Simulation summary

DFT (r2SCAN) run on ordered Rb2ZnSn0.5Ge0.5 (space group No. 38) finished: electron density of states mass = 0.59 m_e, effective density of conduction states at 300 K = 1.1e+19 per cm³, distance to the next conduction band = 0.30 eV, hole mass = 1.4 m_e, hole density of states mass = 1.7 m_e, effective density of valence states at 300 K = 5.6e+19 per cm³
DFT (r2SCAN) run on AgMoTeO6 (space group No. 163) finished: electron density of states mass = 6.8 m_e, effective density of conduction states at 300 K = 4.4e+20 per cm³, distance to the next conduction band of its spin = 0.00 eV, hole mass = 2.3 m_e, hole density of states mass = 4.6 m_e, effective density of valence states at 300 K = 2.5e+20 per cm³
r2SCAN+rVV10 run on Cs6AgBr5 (space group No. 12) finished: electron density of states mass = 1.4 m_e, effective density of conduction states at 300 K = 4.4e+19 per cm³, distance to the next conduction band = 0.18 eV, hole mass = 10 m_e, hole density of states mass = 9.6 m_e, effective density of valence states at 300 K = 7.5e+20 per cm³
DFT (r2SCAN) run on Mg2B24C (space group No. 118) finished: electron density of states mass = 0.72 m_e, effective density of conduction states at 300 K = 1.5e+19 per cm³, distance to the next conduction band = 0.00 eV, hole mass = 0.89 m_e, hole density of states mass = 1.6 m_e, effective density of valence states at 300 K = 5.3e+19 per cm³
DFT (r2SCAN) run on ZnSe (space group No. 160) finished: electron density of states mass = 0.13 m_e, effective density of conduction states at 300 K = 1.2e+18 per cm³, distance to the next conduction band = 0.90 eV, hole mass = 0.96 m_e, hole density of states mass = 1.6 m_e, effective density of valence states at 300 K = 5.1e+19 per cm³ [expt.: ZnSe (zincblende, F-43m): hole mass = 0.6 m_e]
r2SCAN+U run on SrVO3 (space group No. 127) finished: electron density of states mass = 1.9 m_e, effective density of conduction states at 300 K = 6.8e+19 per cm³, distance to the next conduction band of its spin = 0.71 eV, hole mass = 3.4 m_e, hole density of states mass = 19 m_e, effective density of valence states at 300 K = 2.1e+21 per cm³
r2SCAN+rVV10 run on C7H10BrNO4S (space group No. 2) finished: electron density of states mass = 3.5 m_e, effective density of conduction states at 300 K = 1.6e+20 per cm³, distance to the next conduction band = 0.06 eV, hole mass = 5.7 m_e, hole density of states mass = 5.0 m_e, effective density of valence states at 300 K = 2.8e+20 per cm³
r2SCAN+rVV10 run on Tl3PuS3 (space group No. 11) finished: electron density of states mass = 0.40 m_e, effective density of conduction states at 300 K = 6.4e+18 per cm³, distance to the next conduction band of its spin = 0.00 eV, distance to the conduction bottom of the other spin = 0.05 eV, hole mass = 1.1 m_e, hole density of states mass = 1.7 m_e
r2SCAN+U run on CsNiPdF5 (space group No. 74) finished: electron density of states mass = 5.1 m_e, effective density of conduction states at 300 K = 2.8e+20 per cm³, distance to the next conduction band of its spin = 0.16 eV, hole mass = 1.4 m_e, hole density of states mass = 3.6 m_e, effective density of valence states at 300 K = 1.7e+20 per cm³
r2SCAN+rVV10 run on Pr3CBr5 (space group P-1) finished: electron density of states mass = 3.1 m_e, effective density of conduction states at 300 K = 1.4e+20 per cm³, distance to the next conduction band = 0.52 eV, hole mass = 0.94 m_e, hole density of states mass = 1.7 m_e, effective density of valence states at 300 K = 5.6e+19 per cm³
r2SCAN+U+rVV10 run on C8H16Mn3N6O16 (space group No. 2) finished: electron density of states mass = 6.2 m_e, effective density of conduction states at 300 K = 3.8e+20 per cm³, distance to the next conduction band of its spin = 0.02 eV, distance to the conduction bottom of the other spin = 0.02 eV, hole mass = 7.1 m_e, hole density of states mass = 4.2 m_e
r2SCAN+rVV10 run on ordered Cd0.5Zn0.5Te0.5Se0.5 (space group No. 24) finished: electron density of states mass = 0.11 m_e, effective density of conduction states at 300 K = 8.9e+17 per cm³, distance to the next conduction band = 1.81 eV, hole mass = 0.59 m_e, hole density of states mass = 1.1 m_e, effective density of valence states at 300 K = 2.8e+19 per cm³
DFT (r2SCAN) run on TlErMo2O8 (space group No. 164) finished: electron density of states mass = 4.8 m_e, effective density of conduction states at 300 K = 2.6e+20 per cm³, distance to the next conduction band = 0.00 eV, hole mass = 1.8 m_e, hole density of states mass = 2.2 m_e, effective density of valence states at 300 K = 8.3e+19 per cm³
r2SCAN+rVV10 run on Tl3Y2ScTe6 (space group No. 12) finished: electron density of states mass = 3.7 m_e, effective density of conduction states at 300 K = 1.8e+20 per cm³, distance to the next conduction band = 0.09 eV, hole mass = 0.21 m_e, hole density of states mass = 0.21 m_e, effective density of valence states at 300 K = 2.5e+18 per cm³
DFT (r2SCAN) run on Cs2TeO4 (space group Pnma) finished: electron density of states mass = 0.61 m_e, effective density of conduction states at 300 K = 1.2e+19 per cm³, distance to the next conduction band = 0.50 eV, hole mass = 16 m_e, hole density of states mass = 11 m_e, effective density of valence states at 300 K = 9.6e+20 per cm³
r2SCAN+rVV10 run on C26H24N2O10S2Zn (space group No. 2) finished: electron density of states mass = 11 m_e, effective density of conduction states at 300 K = 9.5e+20 per cm³, distance to the next conduction band = 0.09 eV, hole mass = 6.9 m_e, hole density of states mass = 5.4 m_e, effective density of valence states at 300 K = 3.2e+20 per cm³